Sb (antimony) (space group I4₁/amd) by DFT-PBEsol -> density 7.170 g/cm³, mean distance to the nearest neighbour 3.102 Å, lattice constant a 6.004 Å, lattice constant c 3.129 Å, mean distance from the Sb site to its 8 nearest neighbours 3.286 Å; vs expt.: Sb (R-3m): density 6.69 g/cm³ (300 K)
ordered In₀.₅Al₀.₅N (space group P3m1) by DFT-PBE -> calculated smallest direct gap 0.987 eV; vs expt.: In0.5Al0.5N (alloy, wurtzite, P63mc): optical gap 2.56 eV (film, sputtered on sapphire, degenerate n-type 10^20-10^21 cm-3, Burstein-Moss shifted)
N₃W₂Zr (space group Immm), on the lattice of ZrTi2N3 by MS2 -> calculated band gap 0.00 eV
Cu₂ZnZr₃ (space group Fd3̄m), at 9 GPa by DFT-PBE -> density of states within about 0.4 eV of the Fermi level 0.934 states/eV per atom
In8Te3Se3S2 (space group Pm) by SevenNet-l3i5+D3(BJ) (machine-learned potential) -> bulk modulus 25 GPa
ordered Ta₀.₅Nb₀.₅Co₃ (space group P4/mmm), +2.4% uniaxial strain along [001], other dimensions held by DFT-PBE -> density of states within about 0.2 eV of the Fermi level 1.080 states/eV per atom, energy relative to the unstrained cell 7.503 meV/atom, uniaxial stress, positive in tension 8.380 GPa
ordered W₀.₅Mo₀.₅N (space group P3m1), +2.4% biaxial strain in the (0001) plane, other dimensions held by DFT (LDA) -> density of states within about 0.4 eV of the Fermi level 0.748 states/eV per atom
ordered Co₂Hf₀.₅Zr₀.₅Si₂ (space group C2/m), +1.5% uniaxial strain along [001] by DFT-PBE -> density of states within about 0.2 eV of the Fermi level 0.557 states/eV per atom, energy relative to the unstrained cell 2.261 meV/atom, uniaxial stress, positive in tension 3.489 GPa
WReO6 (space group P4/mmm) by DFT-r2SCAN -> volume 13.6 Å³/atom
hexagonal close-packed lithium, -2% uniaxial strain along [11-20] by DFT-PBEsol -> density of states within about 0.2 eV of the Fermi level 0.488 states/eV per atom, mean Fermi velocity 7.672 10⁵ m/s
AlAsGa₂P₂ (space group P3m1) by DFT-r2SCAN -> density 3.967 g/cm³, mean distance to the nearest neighbour 2.380 Å, lattice constant a 3.912 Å, lattice constant c 9.578 Å, mean distance from the Ga site to its 4 nearest neighbours 2.403 Å
Cu₂MnPtS₄ (space group I4̄2m) by DFT-PBE (remark: doubtful) -> volume 18.7 Å³/atom
AlAs₇B₆ (space group Fmm2) by r2SCAN+rVV10 -> density of states within about 0.4 eV of the Fermi level 0.072 states/eV per atom
ReS₂Se₂V (space group P6̄m2) by PBE+D3(BJ) -> volume 18.2 Å³/atom
AlBaGeH (space group P3m1) by PET-MAD-S 1.6+D3(BJ) (machine-learned potential) -> energy of formation -0.65 eV/atom
Cr₅N₆Ta (space group P6̄m2), at 3 GPa by DFT-PBE -> change in volume -0.875 %
wolframite-type magnesium tungstate (space group P2/c), +1.6% biaxial strain in the (100) plane, other dimensions held by DFT-r2SCAN -> energy relative to the unstrained cell 5.590 meV/atom, mean in-plane stress, positive in tension 5.440 GPa
InAl4Sb5 (space group Cm) by SevenNet-l3i5 (machine-learned potential) -> shear modulus (Hill average) 16.08 GPa, Young's modulus (Hill average) 42.96 GPa, Poisson's ratio (Hill average) 0.335, Vickers hardness (empirical estimate) 2.429 GPa, longitudinal speed of sound in a polycrystal 3.842 km/s, transverse speed of sound in a polycrystal 1.913 km/s
Br₂ClTl₃ (space group P6̄m2), +1.2% biaxial strain in the (0001) plane by DFT-PBEsol -> mean electron mass 0.28 m_e
TaVO4 (space group Cmmm), +1.6% biaxial strain in the (001) plane, other dimensions held by MACE-MPA-0 (machine-learned potential) -> energy relative to the unstrained cell 6.871 meV/atom, mean in-plane stress, positive in tension 5.740 GPa
MgPbSe₂ (space group P6̄m2) by PBE+D3(BJ) -> energy of formation -0.60 eV/atom
ordered In₀.₇₅Al₀.₂₅P₀.₂₅Sb₀.₇₅ (space group Pmm2) by DFT-PBE -> volume 32.2 Å³/atom
AgCoCu₃ (space group Imm2), -0.5% uniaxial strain along [010] by DFT-PBE -> volume 13.0 Å³/atom
CdFe₂O₄ (cadmium ferrite) (space group I4₁/amd) by MS2 -> calculated band gap 1.26 eV; vs expt.: CdFe2O4 (Fd-3m): band gap 2.3 eV